DFT results

Formula, Space group, System, Theory, Remark, Result
rhombohedral AlCr3O6, R-3, -, DFT-r2SCAN, -, density 4.81 g/cm³; cohesive energy 5.64 eV/atom
Nd3Cu2Ti(PO4)(SO4)3(TeO3)4, P1, -, r2SCAN+U, 4f moments left out, net magnetic moment 0.0 μB per atom
K3Ni5ZnAs6, Imm2, -, r2SCAN+rVV10, -, net magnetic moment 0.0 μB per atom
orthorhombic ZrSi7, Cmcm, -, DFT-r2SCAN, -, net magnetic moment 0.0 μB per atom
cubic Lu6Ni16Ge7, Fm-3m, H_i, DFT-r2SCAN, in a cell of 29 atoms, binding energy of one added H atom 1.12 eV; volume that one added H atom takes up -1.7 Å³
K16NiMo7O32, Pm, no spin, r2SCAN+U, -, formation energy -2.0 eV per atom
tetragonal HfSiTe, P4/nmm, -, DFT-r2SCAN, -, shear modulus 33 GPa; Young's modulus 79 GPa
tetragonal KIr2B2 (001) surface, I4/mmm, different surface termination, r2SCAN+rVV10, -, surface energy 0.8 J/m²
trigonal GdScWO6, P321, -, BEEF-vdW, -, formation energy -3.0 eV per atom
rhombohedral Ti5C4Bi, R-3m, -, DFT-r2SCAN, -, volume 12 Å³ per atom
triclinic Sr4HfIr2TaO12 (11-2) surface, P-1, -, DFT-r2SCAN, -, work function 4.7 eV
A15 Ti3Pt (100) surface, -, -, DFT-r2SCAN, -, surface energy 2.2 J/m²
BaPdSi, P213, -, DFT-r2SCAN, -, mean energy of a set of vacancies 2.02 eV
trigonal LuAlTeS2, P-3m1, -, HSE06+D3, -, net magnetic moment 0.0 μB per atom
YWMoO6, Pna21, -, r2SCAN+U+rVV10, -, calculated band gap 2.0 eV
Co3PdPt2, P4/mmm, -, DFT-r2SCAN, -, density 14.02 g/cm³; energy above competing phases 46 meV/atom; cohesive energy 5.01 eV/atom; states at Fermi level 0.70 per eV per atom